L21 AlCu2Ti, at the r2SCAN equilibrium geometry by PBEsol + Boltzmann transport with a constant mean free path (remark: the same calculation in r2SCAN missed its lab check) => ordinary weak-field Hall coefficient at 295 K (negative if electron-like) -1.93 ×10⁻¹⁰ m³/C
BPd2 in Pnnm, #58, r2SCAN cell and atomic positions, with b > a > c by r2SCAN + Boltzmann transport with a constant mean free path (remark: this method missed its lab check; so anisotropic that a polycrystal's value can lie far from the mean) => ordinary weak-field Hall coefficient at 295 K (negative if electron-like) (field along a) 2.24 ×10⁻¹⁰ m³/C, ordinary weak-field Hall coefficient at 295 K (negative if electron-like) (field along b) -0.939 ×10⁻¹⁰ m³/C, ordinary weak-field Hall coefficient at 295 K (negative if electron-like) (field along c) 1.01 ×10⁻¹⁰ m³/C, ordinary weak-field Hall coefficient at 295 K (negative if electron-like) (averaged over directions) 0.769 ×10⁻¹⁰ m³/C
A15 AuZr3 in Pm-3n, #223, at the r2SCAN equilibrium geometry by r2SCAN + Boltzmann transport with a constant relaxation time (remark: this method missed its lab check on Hall coefficients for a constant mean free path; the mean Hall coefficient's sign depends on the scattering that is assumed) => ordinary weak-field Hall coefficient at 295 K (negative if electron-like) -1.20 ×10⁻¹⁰ m³/C
PTi2 in P-62m, #189, at the r2SCAN equilibrium geometry by LAK + Boltzmann transport with a constant mean free path (remark: the same calculation in r2SCAN missed its lab check) => ordinary weak-field Hall coefficient at 295 K (negative if electron-like) (field along a) -2.31 ×10⁻¹⁰ m³/C, ordinary weak-field Hall coefficient at 295 K (negative if electron-like) (field along c) -3.83 ×10⁻¹⁰ m³/C, ordinary weak-field Hall coefficient at 295 K (negative if electron-like) (averaged over directions) -2.82 ×10⁻¹⁰ m³/C
CrB-type GeSr, r2SCAN cell and atomic positions, with b > a > c by HSE06 + Boltzmann transport with a constant relaxation time (remark: the same calculation in r2SCAN missed its lab check on Hall coefficients for a constant mean free path; so anisotropic that a polycrystal's value can lie far from the mean) => ordinary weak-field Hall coefficient at 295 K (negative if electron-like) (field along a) -7.98 ×10⁻¹⁰ m³/C, ordinary weak-field Hall coefficient at 295 K (negative if electron-like) (field along b) 16.3 ×10⁻¹⁰ m³/C, ordinary weak-field Hall coefficient at 295 K (negative if electron-like) (field along c) -10.5 ×10⁻¹⁰ m³/C, ordinary weak-field Hall coefficient at 295 K (negative if electron-like) (averaged over directions) -0.697 ×10⁻¹⁰ m³/C
La2InSi2 in Pbam, r2SCAN structure, axes c < a < b by HSE06 + Boltzmann transport with a constant mean free path (remark: the same calculation in r2SCAN missed its lab check; a component's sign depends on the scattering that is assumed; so anisotropic that a polycrystal's value can lie far from the mean) => ordinary weak-field Hall coefficient at 295 K (negative if electron-like) (field along a) 1.36 ×10⁻¹⁰ m³/C, ordinary weak-field Hall coefficient at 295 K (negative if electron-like) (field along b) 3.84 ×10⁻¹⁰ m³/C, ordinary weak-field Hall coefficient at 295 K (negative if electron-like) (field along c) 27.7 ×10⁻¹⁰ m³/C, ordinary weak-field Hall coefficient at 295 K (negative if electron-like) (averaged over directions) 11.0 ×10⁻¹⁰ m³/C
Ru9Sb8Zn7 in Fm-3m, #225, at the r2SCAN equilibrium geometry by PBEsol + Boltzmann transport with a constant mean free path (remark: the same calculation in r2SCAN missed its lab check; the mean Hall coefficient's sign depends on the scattering that is assumed) => ordinary weak-field Hall coefficient at 295 K (negative if electron-like) 3.90 ×10⁻¹⁰ m³/C
LaPd5 in P6/mmm, #191, at the r2SCAN equilibrium geometry by HSE06 + Boltzmann transport with a constant mean free path (remark: the same calculation in r2SCAN missed its lab check) => ordinary weak-field Hall coefficient at 295 K (negative if electron-like) (field along a) 1.20 ×10⁻¹⁰ m³/C, ordinary weak-field Hall coefficient at 295 K (negative if electron-like) (field along c) 2.31 ×10⁻¹⁰ m³/C, ordinary weak-field Hall coefficient at 295 K (negative if electron-like) (averaged over directions) 1.57 ×10⁻¹⁰ m³/C